Computed values

| compound | case | functional | remark | enthalpy of reaction at 298 K [eV] |
|---|---|---|---|---|
| reaction Cu(hfac)(vtms)(g) + 3/2 [Al(N(CH3)2)3]2(g) + 7/2 H2(g) → CuAl2(s) + Al(N(CH3)2)2(hfac)(g) + vtms(g) + 7 HN(CH3)2(g) | hfac: hexafluoroacetylacetonate, vtms: vinyltrimethylsilane, SiC5H12 | ωB97M(2) with measured sublimation enthalpies and rev-vdW-DF2's formation energy of the solid | the same calculation in ωB97M-V missed its lab check | 3.37 |